* RbTlThBr6 (P-31c, trigonal): r2SCAN+rVV10 CBM effective mass 16.00 m0